ZnGaAlAs₂Se (Pmn2₁) by HSE06 -> volume per atom 23.0 Å^3/atom
Ni₃Mo₈N₁₂ (P-31m) by r2SCAN (remark: the magnetic order is undecided) -> net magnetization 0.08 Bohr magnetons per atom
SnNbO₃ (P-1) by r2SCAN+rVV10 -> net magnetization 0.00 Bohr magnetons per atom
CeScCdH₇ (Immm) by r2SCAN+rVV10 -> volume per atom 10.2 Å^3/atom
Ba₄Sc₂Cr₄HfV₂As₂O₈ (P4/mmm) by r2SCAN -> volume per atom 16.4 Å^3/atom
SrGa₂Sb₂ (P6₃/mmc) by r2SCAN+rVV10 -> formation energy per atom -0.58 eV atom⁻¹
Fe₅Ga₄ (R-3m) by the learned potential PET-OMATPES, at its own relaxed structure and not DFT's -> V_0 (MLIP-relaxed structure) 13.86 Å^3/atom, E_f (MLIP energies, MLIP-relaxed geometries) -0.037 eV atom⁻¹, MLIP energy above competing phases (MLIP-relaxed structures) 84 meV/atom
NaReO₃ (P4/mbm) by HSE06 -> density 7.66 g/cm3
SrLaAlTiO6 (F-43m) by B3LYP -> net magnetization 0.00 Bohr magnetons per atom
V₂Mn (I4/mmm) by r2SCAN (remark: the magnetic order is undecided) -> net magnetization 0.00 Bohr magnetons per atom
MoAu₃P₂ (P4/mmm) by r2SCAN+rVV10 -> formation energy per atom 0.01 eV atom⁻¹
Er₂Mn₃Ru₄B₆ (R-3m) by r2SCAN -> B_0 158 GPa
TlCaF₅ (C2/c) by HSE06 -> calculated minimum direct band gap 5.44 eV
BaMgMoO5 (P212121) by r2SCAN -> volume per atom 15.2 Å^3/atom
VS2F (Cmcm) by r2SCAN+rVV10 -> density 3.09 g/cm3, cohesive energy (E_coh) 4.54 eV atom⁻¹, total DOS at the Fermi energy 0.025 per eV per atom
Li₂Be₂MnAl₂O₇ (P3m1) by r2SCAN+U -> net magnetization 0.00 Bohr magnetons per atom